First-principles data

formula & space group & system & theory & remark & result \\
\hline
gas-phase reaction SiI2(CH3)2 → SiI2CH2 + CH4 & - & - & PBE0-D3(BJ) & the same calculation in ωB97M-V missed its lab check on main-group barriers & activation enthalpy at 298 K (one step) 371.5 kJ/mol; activation entropy at 298 K and 1 bar (one step) 7 J/(mol K) \\
gaseous EtC≡CEt & - & name: 3-hexyne & ωB97X-D3(BJ) & - & zero-point energy 3.897 eV \\
amorphous In-Ga-Zn oxide (In:Ga:Zn = 2:1:2) & - & O atom (of a hydroxyl; neighbours In at 2.08 Å (which has 4 O), In at 2.15 Å (6 O); H at 0.985 Å; 0.98 Å from the defect) at interstitial H (charge +1; as a hydroxyl; nearest metals Ga at 2.4 Å, In at 2.4 Å, In at 2.7 Å, Zn at 2.8 Å and Zn at 3.0 Å) & r2SCAN with a full core hole & such values missed their lab check; a learned potential made the glass & shift of the onset of the O K-edge absorption (relative to the same atom without the defect) 2.42 eV; shift of the centroid of the O K-edge absorption (relative to the same atom without the defect) 0.93 eV \\
5-atom Pt cluster on the Al(111) surface & - & lowest-energy structure found, unreacted with the surface & PBEsol & the same calculation in r2SCAN+rVV10 missed its lab check; a larger cell may hold a lower, longer shape; rests on an intact structure that is metastable against reacting with the surface; the program warned about an electronic state & binding energy per atom against free atoms (positive if bound) 6.92 eV \\
ZnInGaO4 & R3m & Er on In's site, ordered model, neutral, 1e20 defects/cm³, averaged over directions & PBEsol (partly with r2SCAN force constants) + T-matrix and Boltzmann transport & the same calculation in r2SCAN missed its lab check; the real, disordered material conducts heat much less well & lattice thermal conductivity at 300 K (free paths limited by boundaries to 20 nm) 5.13 W/(m K); lattice thermal conductivity at 300 K (free paths limited by boundaries to 100 nm) 8.87 W/(m K); lattice thermal conductivity at 300 K (free paths limited by boundaries to 1000 nm) 14.8 W/(m K) \\
diamond cubic Si & Fd-3m & N on Si's site, charge 0, C3v symmetry, atom: the defect's N, with 3 Si as neighbours & r2SCAN & - & on-site force constant (stiffest axis, with all other atoms held) 18.4 eV/Å²; on-site force constant (middle axis, with all other atoms held) 18.0 eV/Å²; on-site force constant (softest axis, with all other atoms held) 4.98 eV/Å² \\
Sn in place of one Rh atom 4.0 Å below the Rh(110) surface & - & - & RPBE on rescaled rev-vdW-DF2 geometries & the same calculation in rev-vdW-DF2 missed its lab check on pure metals & substitution energy (Sn taken from solid α-Sn, Rh returned to solid Rh) -0.59 eV \\
amorphous In2O3 & - & O atom (bonded to 3 In; 3.47 Å from the defect) at interstitial H (charge -1; as a hydroxyl; nearest metals In at 2.6 Å, In at 2.7 Å, In at 2.8 Å, In at 2.9 Å and In at 2.9 Å) & r2SCAN & not checked against measurements; a learned potential made the glass; it may ionize in a larger cell; metals trap two of the electrons, and in HSE06 such forms are almost never as stable as charge +1; includes a lasting rearrangement of the glass; without the cell's charged background, about 0.2 eV higher per unit of positive charge; with the core hole its sign may differ & initial-state O 1s binding-energy shift (relative to its element's mean in the defect-free film) -0.21 eV; initial-state O 1s binding-energy shift (relative to the same atom without the defect) 0.01 eV \\